{"formula": "NiPdSi2", "sg": "Pmmn, #59", "case": "(010) slab, 8.2 Å slab", "xc": "PBEsol", "surface energy γ [J m⁻²]": 1.6}
{"formula": "ScInSe3", "sg": "P6_3/mmc, #194", "case": "(11-20) slab, 6.5 Å slab", "xc": "PET-OMat-S (machine-learned potential)", "surface energy γ [J m⁻²]": 0.3}
{"formula": "OsSbSe", "sg": "P21/c", "case": "(001) surface, 8.9 Å film", "xc": "SCAN", "remark": "doubtful: it includes the strain energy of another functional's geometry", "surface energy γ [J m⁻²]": 1.3}
{"formula": "ordered WGe0.5Si0.5", "sg": "P-6m2, #187", "case": "(11-20) slab, 4.7 Å slab", "xc": "PET-OMat-S (machine-learned potential)", "surface energy γ [J m⁻²]": 1.8}
{"formula": "yttrium scandate", "sg": "P2_1/m, #11", "case": "(010) slab, 5.6 Å slab", "xc": "PBEsol", "surface energy γ [J m⁻²]": 1.3}
{"formula": "LaB6", "sg": "Pm-3m", "case": "(110) surface, 11.7 Å film", "xc": "PBE", "remark": "doubtful: it includes the strain energy of another functional's geometry", "surface energy γ [J m⁻²]": 2.8}
{"formula": "WHf3O8", "sg": "Cmmm, #65", "case": "(100) slab, 6.8 Å slab", "xc": "PET-OMat-S (machine-learned potential)", "surface energy γ [J m⁻²]": 1.0}
{"formula": "Al5ScN6", "sg": "C2/m, #12", "case": "(010) slab, 13.2 Å slab", "xc": "r²SCAN", "surface energy γ [J m⁻²]": 3.7}
{"formula": "PbZnSc2", "sg": "P4/mmm, #123", "case": "(110) slab, 7.4 Å slab", "xc": "PET-OMAD-S (machine-learned potential)", "surface energy γ [J m⁻²]": 0.9}
{"formula": "tetragonal hafnium oxide", "case": "(100) slab, 9.0 Å slab", "xc": "WC", "remark": "doubtful: it includes the strain energy of another functional's geometry", "surface energy γ [J m⁻²]": 1.8}
{"formula": "trigonal dititanium carbide", "sg": "R-3m, #166", "case": "(11-20) slab, 4.6 Å slab", "xc": "LDA", "remark": "doubtful: it includes the strain energy of another functional's geometry", "surface energy γ [J m⁻²]": 3.3}
{"formula": "CoNi2Si6", "sg": "P-3m1", "case": "(11-20) surface, 3.8 Å film", "xc": "PBEsol", "surface energy γ [J m⁻²]": 1.6}
{"formula": "ordered Mg0.25Cd0.5Zn0.25Te", "sg": "Cm, #8", "case": "(010) slab, 11.5 Å slab", "xc": "MS2", "remark": "doubtful: it includes the strain energy of another functional's geometry", "surface energy γ [J m⁻²]": 0.3}
{"formula": "ordered Hf0.5Ti0.5", "sg": "C2, #5", "case": "(100) slab, 10.5 Å slab", "xc": "PBEsol", "surface energy γ [J m⁻²]": 2.2}
{"formula": "Al3Cu2", "sg": "I4/mmm, #139", "case": "(101) slab, 5.4 Å slab", "xc": "LDA", "remark": "doubtful: it includes the strain energy of another functional's geometry", "surface energy γ [J m⁻²]": 1.4}
{"formula": "NbCoO4", "sg": "C2/m, #12", "case": "(100) slab, 11.5 Å slab", "xc": "PBE", "remark": "doubtful: it includes the strain energy of another functional's geometry", "surface energy γ [J m⁻²]": 1.4}